Calculated properties

A Hf atom (bonded to 4 O, and to O of the surface) of intact adsorbed Hf(OEt)4 on α-cristobalite SiO2(101) with 4.9 single silanols per nm² (coverage 0.61 per nm²) was studied in PBEsol ΔSCF on r2SCAN+rVV10 geometries (remark: its lab check passed, but had no case like this; its calibration, in a metal, may not carry over; at best metastable, as a reacted form is lower; less sure for a transition metal in a compound), where its Hf 4f7/2 core-level binding energy (CLBE, from the surface's pre-adsorption vacuum level, aligned to one measured peak) equals 21.18 eV.
Within r2SCAN ΔSCF on r2SCAN+rVV10 geometries, a surface Hf atom (bonded to 6 O, and to N of the adsorbate; 1.5 Å below the adsorbate-free surface's top heavy atom) beside the adsorbed product of the step O-H* + O-Hf(C5H5)(NMe2)2* → (O)2Hf(C5H5)(NMe2)* + HNMe2 (earlier: HfCp(NMe2)3 binds at O-H and loses NMe2 as HNMe2) on monoclinic HfO₂(-111) hydroxylated to 2.3 bridged and 2.3 terminal OH groups/nm² (at a coverage of 0.76/nm²) (remark: its lab check passed, but had no case like this; its calibration, in a metal, may not carry over; the product may have lower forms; less sure for a transition metal in a compound) is found to have a Hf 4f7/2 core-level binding energy (CLBE, from the surface's pre-adsorption vacuum level, aligned to one measured peak) of 21.25 eV.